First-principles data

| Formula | Symmetry | Functional | Result |
|---|---|---|---|
| Ag3AsSe4 | Pmn21, orthorhombic | r2SCAN and r2SCAN+rVV10 | ε_∞ 10.6; ionic dielectric constant 2.52; refractive index n 3.25; birefringence δ 0.151; optical reflectivity at photon energies below E_g 0.281; clamped-ion polarisability 35.8 Å³ per formula unit |
| Hf(SeO4)2 | P-3m1, trigonal | HSE06 | ε_∞ 3.00; refractive index n 1.73; birefringence δ 0.061; optical reflectivity at photon energies below E_g 0.072; clamped-ion polarisability 15.2 Å³ per formula unit |
| BiTiSbO6 | P312, trigonal | HSE06 | ε_∞ 4.99; refractive index n 2.23; birefringence δ 0.064; optical reflectivity at photon energies below E_g 0.146; clamped-ion polarisability 16.0 Å³ per formula unit |
| Rh(O2)F4 | P-1, triclinic | HSE06 | ε_∞ 5.15; refractive index n 2.27; birefringence δ 1.710; optical reflectivity at photon energies below E_g 0.151; clamped-ion polarisability 13.5 Å³ per formula unit |
| LiFeSe4O10 | Pnc2, orthorhombic | r2SCAN+U and HSE06 | ε_∞ 3.90; ionic dielectric constant 8.48; refractive index n 1.97; birefringence δ 0.059; optical reflectivity at photon energies below E_g 0.107; clamped-ion polarisability 24.7 Å³ per formula unit |
| Co2VO3(PO4) | Cm, monoclinic | r2SCAN+U and HSE06 | ε_∞ 3.99; ionic dielectric constant 7.98; refractive index n 2.00; birefringence δ 0.058; optical reflectivity at photon energies below E_g 0.111; clamped-ion polarisability 14.9 Å³ per formula unit |
| CuSnIrS4 | Imma, orthorhombic | r²SCAN | ε_∞ 10.1; ionic dielectric constant 2.57; refractive index n 3.18; birefringence δ 0.174; optical reflectivity at photon energies below E_g 0.272; clamped-ion polarisability 23.6 Å³ per formula unit |
| TbBS3 | Pna21 | r²SCAN | ε_∞ 6.24; ionic dielectric constant 6.93; refractive index n 2.50; birefringence δ 0.078; optical reflectivity at photon energies below E_g 0.183; clamped-ion polarisability 14.6 Å³ per formula unit |
| Sr2BiNiO6 | I4/m, tetragonal | HSE06 | ε_∞ 6.48; refractive index n 2.55; birefringence δ 0.131; optical reflectivity at photon energies below E_g 0.190; clamped-ion polarisability 19.9 Å³ per formula unit |
| Ca5Si2N6 | C2/c, monoclinic | HSE06 | ε_∞ 4.53; refractive index n 2.13; birefringence δ 0.037; optical reflectivity at photon energies below E_g 0.130; clamped-ion polarisability 23.8 Å³ per formula unit |
| β-silver molybdate | - | r²SCAN | ε_∞ 4.81; ionic dielectric constant 5.20; refractive index n 2.19; birefringence δ 0.000; optical reflectivity at photon energies below E_g 0.139; clamped-ion polarisability 13.4 Å³ per formula unit |
| VAs2O7 | P21 | HSE06 | ε_∞ 3.59; refractive index n 1.89; birefringence δ 0.138; optical reflectivity at photon energies below E_g 0.095; clamped-ion polarisability 15.2 Å³ per formula unit |